Computed values

r2SCAN-D4//ωB97X-D3(BJ) run on the gas-phase ion-pair formation e⁻ + GeOCl → GeCl⁺ + O⁻ + e⁻ (remark: not checked against measurements) finished: thermochemical threshold energy at 0 K = 10.28 eV
transition-state theory on r2SCAN+rVV10 run on bare TiN(100), reaction [C2H3O2]* + TiCl4 → Cl* + [C2H3O2]TiCl3* at a full inhibitor layer of acetic acid (bound by AcOH → C2H3O2* + ½ H2; 5.6 per nm²), 1.78 nm² cell, gas at 10 Pa (remark: not checked against measurements; an unconfirmed saddle; the adsorbed precursor is ionized, so this holds only at about one per cell; the product can fall back, so it assumes a further step that takes 1 s; with estimated vibrations) finished: log10 of the net rate per site in s⁻¹, ignoring competing reactions (150 °C) = -9.8, log10 of the net rate per site in s⁻¹, ignoring competing reactions (250 °C) = -10.7, log10 of the net rate per site in s⁻¹, ignoring competing reactions (350 °C) = -11.2
r2SCAN meta-GGA run on a-GaZnO (Ga:Zn = 1:5), Zn atom (bonded to 5 O; 3.87 Å from the defect) at an O vacancy holding two H (charge 0; as two H on metals; the missing O was bonded to 4 Zn; nearest metals Zn at 1.7 Å, Zn at 1.8 Å, Zn at 2.8 Å, Zn at 2.9 Å and Zn at 3.7 Å) (remark: such values missed their lab check; a learned potential made the glass; the sign means little, as η is near 1) finished: quadrupole coupling C_Q of ⁶⁷Zn = -16.8 MHz, field-gradient asymmetry η = 0.99
ωB97M-V/SMD//B3LYP-D4 run on second intermediate in the aqueous cleavage of the Si-F bond of Si(OH)2F-F by water, 3 further explicit waters, in pure water, associative path; at this point: adduct finished: Si-F Wiberg bond order (bond to the leaving group) = 0.49, intrinsic atomic orbital charge on the central Si = 1.96 e, intrinsic atomic orbital charge on the leaving F = -0.66 e